Simulation summary

We ran r2SCAN on Ca2MgP2 (Cmc21, no. 36) and found that its rms displacement of Ca along the a axis at 298 K is 0.097 Å, its b-axis RMS displacement of Ca at 298 K is 0.105 Å, its root mean square atomic displacement (Ca, ∥ c, 298 K) is 0.106 Å, its rms displacement of Mg along the a axis at 298 K is 0.086 Å, its b-axis RMS displacement of Mg at 298 K is 0.095 Å and its root mean square atomic displacement (Mg, ∥ c, 298 K) is 0.103 Å.
When CrSnO4 (P21/c) is calculated with r²SCAN+U (remark: without LO-TO splitting), the maximum zone-center phonon frequency (no LO-TO splitting) is 760 cm^-1.
We ran HSE06 on Dy3CuSiS7 (P63, no. 173) and found that its optical dielectric constant is 6.52, its refractive index n is 2.55, its birefringence Δn is 0.049, its sub-bandgap reflectance is 0.191 and its electronic polarizability volume is 37.1 Å³ per formula unit.
We ran HSE06 + spin-orbit coupling on holes in Zn2AlO2N (Cmc21, no. 36) and found that its Seebeck coefficient (1e+18 cm⁻³ doping, 600 K) is 723 μV/K, its Seebeck coefficient (1e+19 cm⁻³ doping, 600 K) is 525 μV/K, its Seebeck coefficient (1e+20 cm⁻³ doping, 600 K) is 332 μV/K and its Seebeck coefficient (1e+21 cm⁻³ doping, 600 K) is 178 μV/K.
We ran r2SCAN on rock-salt PbTe (Fm-3m) and found that its isotropic average of the static dielectric tensor is 252.4, its average polar phonon energy is 15 meV and its ⟨ħω_ph⟩ is 9 meV. Experimentally, it has a static permittivity of 412 (300 K, bulk).
We ran r2SCAN on Ba2CaCuGa2F14 (C2/c, no. 15) and found that its rms displacement of Cu along the a axis at 298 K is 0.097 Å, its b-axis RMS displacement of Cu at 298 K is 0.089 Å, its root mean square atomic displacement (Cu, ∥ c, 298 K) is 0.082 Å, its rms displacement of Ga along the a axis at 298 K is 0.084 Å, its b-axis RMS displacement of Ga at 298 K is 0.080 Å and its root mean square atomic displacement (Ga, ∥ c, 298 K) is 0.083 Å.
We ran r2SCAN on orthorhombic perovskite barium hafnium sulfide and found that its percent expansion of the a axis for 1% volume expansion is 0.36, its percentage b-axis strain at 1% volumetric strain is 0.30 and its Δc/c (%) per 1% ΔV/V is 0.33.
When RhTeCl (C2/m, no. 12) is calculated with r²SCAN and r²SCAN+rVV10, the optical dielectric constant is 9.90, the ε_ion is 3.36, the refractive index n is 3.15, the birefringence Δn is 0.751, the sub-bandgap reflectance is 0.268 and the electronic polarizability volume is 12.5 Å³ per formula unit.
When BaAg2SiSe4 (I-42m, no. 121) is calculated with HSE06 + spin-orbit coupling, the intrinsic carrier concentration at 600 K is 9.3e+13 cm^-3 and the intrinsic carrier concentration at 900 K is 8.9e+15 cm^-3.
We ran r2SCAN on Ni2ZnAl (P4/mmm, no. 123) and found that its phonon energy ħω below which 50% of the resistivity ρ(77 K) arises is 13 meV.
When Sr2YWO6 (P21/c) is calculated with PBEsol+U, the strongest IR peak position is 546 cm^-1, the integrated molar absorption coefficient of the strongest IR band is 1415 km/mol, the infrared intensity sum is 10806 km/mol and the highest polar LO phonon frequency is 711 cm^-1.
We ran r2SCAN on CuZn2F6 (P21/c, no. 14) and found that its rms displacement of F along the a axis at 298 K is 0.106 Å, its b-axis RMS displacement of F at 298 K is 0.122 Å and its root mean square atomic displacement (F, ∥ c, 298 K) is 0.113 Å.